Computed values

the fcc Rh Σ3(112)[11̄0] symmetric tilt GB with Zn solute (occupying Rh lattice sites, 2.83 solutes per nm²) was studied in DFT-r2SCAN, where its minimum Zn-Rh distance equals 2.59 angstrom, its Bader charge on the zinc solute equals 0.49 e and its extra boundary-normal displacement of the grains compared with the clean boundary (positive = expansion) equals -0.02 angstrom.